## hexagonal MgB2
HSEsol results
D(E) averaged from about 0.4 eV below to about 0.4 eV above EF: 0.174 states/eV per atom

## Hf2Zn3, (001) surface slab, approximately 8 Å thick, with Hg on the outermost Zn sites
HISS results
theoretical band gap: 0.00 eV

## TaNbN(001) slab in P21/m, #11, 10.8 Å slab
HSE results
WF: 3.65 eV

## Ga3Al3P4As2 in Cm, neutral Al vacancy (next to 4 P), 36-atom cell
optB88-vdW results
remark: doubtful
theoretical widest DOS gap near the Fermi level EF: 1.132 eV

## Au7CuIn2Sb2 in C2/m, #12, neutral Cu(i) center, 24-atom cell, chemical potentials of the pure elements
GGA-PBEsol results
remark: doubtful: the cells may differ in a second way, such as a distortion that only some of them made, so their differences needn't come from the stated change
formation enthalpy: 0.36 eV

## Au8Al(100) slab in C2/m, #12, 17.6 Å slab
HISS results
WF: 4.80 eV

## Lu2TiO5 in C2/c, #15
N12-SX results
theoretical widest DOS gap near the Fermi level EF: 3.969 eV
theoretical energy gap between occupied and unoccupied states: 3.969 eV

## Al6PAs3Sb2 in Pm, #6, neutral V(As) center (site 2 of 3), calculated in a cell of 24 atoms
r²SCAN results
remark: doubtful
net spin magnetic moment per cell: 0.333 Bohr magnetons
maximum spin magnetic moment on a single atom: 0.043 Bohr magnetons

## W2S3Te in P3m1, neutral Te vacancy (site 2 of 2), 36-atom cell
HSE06+D3(BJ) results
theoretical widest DOS gap near the Fermi level EF: 0.365 eV
theoretical energy gap between occupied and unoccupied states: 0.365 eV

## Lu2BiO2(101) slab in I4/mmm, #139, 10.9 Å slab
HSE results
theoretical band gap: 0.00 eV
measured: bulk Lu2BiO2 (ThCr2Si2 type, I4/mmm): band gap = 0 eV (a metal, no gap)

## MoNi8(100) slab in I4/mmm, #139, 14.9 Å slab
AM05 results
remark: doubtful: it includes the strain energy of another functional's geometry
surface energy σ: 3.02 J/m²

## Fe2Pd3Ni7 in Cmmm, #65
EAM (force field) results
bulk modulus B0: 149 GPa

## ordered ZrRhIn0.5Ga0.5 in Amm2, #38
LDA results
remark: doubtful: it includes the strain energy of another functional's geometry
E_mix (ref. ZrRhGa and ZrRhIn, both P-6m2): 23.14 meV per atom

## ScAu5 in C2/m, (010) surface, 4.1 Å film
r²SCAN results
WF: 4.68 eV

## ordered Mg0.5Zn0.5Se in P3m1, #156
GGA-PBEsol results
theoretical widest DOS gap near the Fermi level EF: 1.579 eV
theoretical energy gap between occupied and unoccupied states: 1.579 eV

## BaO in P63/mmc
r²SCAN results
average volume per atom: 24.9 Å^3/atom

## Mg5Rh4In in P4/mmm, #123, neutral V(Mg) center (site 1 of 3), 40-atom cell, chemical potentials of the pure elements
PET-OMat-S (machine-learned potential) results
formation enthalpy: 3.32 eV

## Hf2TiSnS8 in P3m1, #156, neutral V(S) center (site 4 of 8), calculated in a cell of 36 atoms
HSE06+D3(BJ) results
remark: doubtful
theoretical widest DOS gap near the Fermi level EF: 1.107 eV

## Cu3SbS4 in P-43m, #215, W(Sb) center, on 1 of 4 sublattice sites
GGA-PBEsol results
D(E) averaged from about 0.4 eV below to about 0.4 eV above EF: 0.291 states/eV per atom

## ordered NiRuCo2Si1.5Ge0.5 in Pm, #6
HSE results
D(E) averaged from about 0.4 eV below to about 0.4 eV above EF: 0.257 states/eV per atom
spin polarisation of the electronic states near the Fermi level: -3.23 %
maximum spin magnetic moment on a single atom: 1.929 Bohr magnetons

## Mg2Cd3HgS6 in Cm, neutral S vacancy (next to 3 Cd and 1 Mg), 36-atom cell
DD-r²SCANH results
theoretical widest DOS gap near the Fermi level EF: 3.080 eV
theoretical energy gap between occupied and unoccupied states: 3.080 eV

## Ta3W2Mo3 in R-3m, #166, neutral V(Ta) center, 32-atom cell, chemical potentials of the pure elements
HSE results
remark: doubtful: it includes the strain energy of another functional's geometry
formation enthalpy: 5.58 eV

## Sn5GeSi5C in Cm, #8
PET-OMat-S (machine-learned potential) results
average volume per atom: 24.6 Å^3/atom

## ScHfRuCo(110) slab in F-43m, #216, 4.4 Å slab
HISS+SOC results
D(E) averaged from about 0.2 eV below to about 0.2 eV above EF: 0.502 states/eV per atom